orthorhombic Ti-Co-Cu compound Ti6CoCu5 (Cmm2) / r2SCAN+rVV10 / cell volume per atom 13.8 Å³ per atom
monoclinic ordered PtSnMo0.5W0.5S6 (C2) / r2SCAN+rVV10 / cell volume per atom 21.1 Å³ per atom
monoclinic lithium manganese fluoride (LiMnF4) (P21/c) / HSE06 / cell volume per atom 11.1 Å³ per atom
orthorhombic PdRb2SSe (Cmc21) / r2SCAN / cell volume per atom 28.9 Å³ per atom
Heusler AlNi2Ta / EAM (force field) / cell volume per atom 13.7 Å³ per atom
Ta2NbTe4 (Pm) / r2SCAN / cell volume per atom 26.3 Å³ per atom
YNi3Tl2 (Cmmm) / PET-OMat-S (machine-learned potential) / cell volume per atom 18.2 Å³ per atom
CdI2-type platinic oxide / r2SCAN+rVV10 / cell volume per atom 11.4 Å³ per atom
cubic barium zirconium tantalum oxide (Ba2ZrTaO6) (Fm-3m) / r2SCAN / cell volume per atom 14.3 Å³ per atom
monoclinic ordered Cd0.25Zn0.75S0.75Se0.25 (Cm) / PET-OMat-S (machine-learned potential) / cell volume per atom 22.5 Å³ per atom
tetragonal NaK3OBr2 (I4mm) / MACE-MPA-0 (machine-learned potential) / cell volume per atom 30.5 Å³ per atom
monoclinic Mg-Tl-Al compound Mg3Tl4Al2 (C2/m) / PBEsol / cell volume per atom 23.3 Å³ per atom